Computed values

[PBEsol ΔSCF on r2SCAN+rVV10 geometries] bare Mo(110), Si atom (bonded to H and 3 Cl) of intact adsorbed SiHCl3, coverage 0.89 per nm² (remark: its lab check passed, but had no case like this; at best metastable, as a reacted form is lower): Si 2p3/2 core-level binding energy relative to EF (calibrated against one experimental peak) = 102.78 eV
[HSE06 ΔSCF on r2SCAN+rVV10 geometries] adsorbate-free Si(100) with buckled Si-Si dimers in a p(2×2) arrangement, surface Si atom (bonded to 3 Si, and to C of the adsorbate; 0.2 Å below the adsorbate-free surface's top heavy atom) beside reacted SiMe3(OMe) (split into C3H9OSi (on Si) and CH3 (on Si)), coverage 0.85 per nm² (remark: its lab check passed, but had no case like this; other products may be lower): Si 2p3/2 XPS peak position on a binding-energy scale zeroed at the adsorbate-free surface's vacuum level and calibrated with one measured line = 104.30 eV, Si 2p3/2 CLS relative to the substrate component = 0.01 eV